Calculated properties

hybrid DFT (HSE06) gives AcCuTeO6(11-20) (P312) (slab thickness = 5.2 Å) a VBM depth below vacuum of 7.66 eV. DFT-PBEsol predicts that ordered In0.25Ga0.5Al0.25P(11-20) (P3m1) (slab thickness = 9.8 Å) has a VBM depth below vacuum of 5.46 eV. HSE03+SOC predicts that a sheet of ZrSe2I2 (C2/m) (2-layer slab) has a VBM depth below vacuum of 6.05 eV. hybrid DFT (HSE06) predicts that Cs2HfCl4Br2(100) (C2/m) (slab thickness = 12.7 Å) has a VBM depth below vacuum of 6.95 eV. DFT (LDA) predicts that Ag2HgGeSe3Te(010) (Cm) (slab thickness = 8.4 Å) has a VBM depth below vacuum of 5.75 eV. hybrid DFT (HSE06) gives KTlAu2Te2(11-20) (P-3m1) (slab thickness = 7.0 Å) a VBM depth below vacuum of 4.85 eV. DFT (LDA) predicts that the (10-10) surface of BaV2CoO8 (P-3) (8.9 Å film) (remark: doubtful) has a VBM depth below vacuum of 7.12 eV. hybrid DFT (HSE06) predicts that the (110) surface of Rb2CaBr4 (C2/m) (8.2 Å film) has a VBM depth below vacuum of 7.18 eV.